DFT results

monoclinic W2SiN (#3)
functional: DFT-LDA
DOS within ~0.4 eV of EF: 0.392 states/eV per atom

orthorhombic Y2PtPd5 (#55)
functional: DFT (PBEsol)
a-axis length: 5.734 Å
b-axis length: 11.47 Å
unit-cell edge length c: 4.063 Å

Zr2Ag3 (P4/nmm), (100) surface, 3.5 Å film
functional: HSE06 hybrid DFT
remark: doubtful: it includes the strain energy of another functional's geometry
surface formation energy: 1.62 J m⁻²

monoclinic RuCo2PtAl4 (#12), Ni dopant on a Co site, 1/8 substitution
functional: MS-PBEl
DOS within ~0.4 eV of EF: 0.329 states/eV per atom

trigonal Sc3Ir2Co (#164)
functional: SOGGA
DOS within ~0.4 eV of EF: 0.391 states/eV per atom
largest local spin magnetic moment μ_spin: 0.000 Bohr magnetons

orthorhombic chromium sulfide chloride (CrSCl) (#59)
functional: HSE06 hybrid DFT
net magnetization: 1.00 μB/atom

PdAu3In (Cmcm), (010) surface, 10.7 Å film
functional: DFT (PBEsol)
surface formation energy: 1.17 J m⁻²

tetragonal TiZn (#123), Hf dopant on a Ti site, 1/16 substitution
functional: DFT (PBEsol)
substitution energy: 0.16 eV